Relaxed structures from a DFT study of Sr on La's site next to a vacancy of O in La2O3 (P-3m1); on the O site with 6 La at 2.73 Å

They can include metastable forms, forms that only their symmetry keeps from distorting, and reference structures, such as a clean host or a free molecule. Many lattices were held, and may come from another functional. Learned potentials proposed many of the starting structures, and made any amorphous part.

A supercell with the defect (47 La, 71 O and 1 Sr atoms, charge -1), relaxed in r2SCAN:
119
Lattice="0 13.6321 0 11.8057 -6.816 0 0 -6.816 -12.254" pbc="T T T"
O 7.891 -6.82 -12.25
O 9.81 -10.218 -12.241
O 4.035 -6.869 -12.186
O 5.93 -3.402 -12.237
O 9.838 -3.419 -12.247
O 11.706 -0.053 -12.185
O 0.005 0.049 -12.247
O 3.931 0.047 -12.247
O 7.849 -0.005 -12.249
O 1.968 3.395 -12.243
O 5.903 3.395 -12.247
La 1.968 5.706 -10.76
La 11.754 -11.388 -10.717
La 5.89 -7.952 -10.745
La 9.838 -7.96 -10.746
La 3.99 -4.571 -10.716
La 7.891 -4.546 -10.744
La 1.969 -1.081 -10.698
La 5.903 -1.144 -10.746
La 9.851 -1.137 -10.745
La 0.006 2.281 -10.735
La 3.929 2.281 -10.734
La 7.849 2.268 -10.744
O 7.87 -9.096 -10.083
O 5.944 -5.687 -10.058
O 9.852 -5.686 -10.074
O 1.968 -5.649 -10.094
O 0.015 -2.274 -10.077
O 3.92 -2.274 -10.076
O 7.873 -2.279 -10.082
O 5.888 1.13 -10.073
O 9.797 1.129 -10.058
O 0.016 4.541 -10.067
O 3.92 4.542 -10.068
O 1.968 1.171 -10.034
O 11.784 -11.363 -8.285
O 5.894 -7.953 -8.285
O 9.829 -7.963 -8.31
O 3.957 -4.547 -8.285
O 7.885 -4.545 -8.291
O 1.967 -1.111 -8.253
O 5.912 -1.147 -8.309
O 9.848 -1.137 -8.284
O -0.001 2.277 -8.267
O 3.936 2.277 -8.265
O 7.856 2.27 -8.291
O 1.969 5.712 -8.313
La 11.798 -9.081 -7.632
La 5.922 -5.683 -7.622
La 9.846 -5.692 -7.631
La 3.942 -2.263 -7.631
La 7.88 -2.28 -7.644
La 5.894 1.123 -7.63
La 9.82 1.133 -7.623
La 1.968 1.159 -7.588
La 7.863 4.535 -7.644
La 0.017 4.554 -7.631
La 3.92 4.555 -7.632
La 1.968 7.974 -7.643
O 11.74 -6.843 -6.156
O 4.001 -0.027 -6.156
O 1.967 3.474 -6.171
O 7.858 -6.824 -6.131
O 1.967 -3.424 -6.141
O 5.92 -3.406 -6.131
O 9.812 -3.404 -6.119
O 7.882 -0.008 -6.131
O 5.929 3.412 -6.118
O 9.82 3.41 -6.133
O 0.006 6.838 -6.13
O 3.93 6.84 -6.13
La 9.835 -7.955 -4.627
La 3.936 -4.548 -4.625
La 7.874 -4.533 -4.618
La 11.789 -4.537 -4.613
La 1.968 -1.147 -4.613
La 5.906 -1.138 -4.628
La 9.82 -1.124 -4.637
La 3.951 2.278 -4.613
La 7.868 2.283 -4.618
La 1.968 5.693 -4.636
La 5.921 5.691 -4.638
La 0 9.085 -4.625
O 1.968 1.135 -4.12
O 9.824 -5.69 -3.972
O 3.946 -2.277 -3.981
O 7.873 -2.272 -3.954
O 11.792 -2.246 -4.004
O 5.917 1.126 -3.972
O 9.836 1.146 -3.967
O 7.87 4.545 -3.955
O 11.795 4.539 -3.981
O 3.948 4.57 -4.004
O 1.968 7.959 -3.959
O 5.905 7.961 -3.966
O 7.873 -4.537 -2.169
O 11.744 -4.498 -2.215
O 1.968 -1.214 -2.202
O 5.901 -1.138 -2.179
O 9.815 -1.115 -2.184
O 3.997 2.318 -2.215
O 7.869 2.279 -2.169
O 1.968 5.669 -2.192
O 5.926 5.701 -2.184
O 9.839 5.678 -2.179
O 0.001 9.091 -2.181
O 3.934 9.09 -2.18
La 11.768 -2.261 -1.564
Sr 1.968 1.117 -1.554
La 3.974 4.554 -1.564
La 9.853 -5.675 -1.519
La 3.926 -2.267 -1.52
La 7.864 -2.264 -1.507
La 5.888 1.139 -1.519
La 9.837 1.15 -1.509
La 7.879 4.552 -1.508
La 1.968 7.945 -1.513
La 5.904 7.965 -1.509
La 0.008 11.365 -1.519
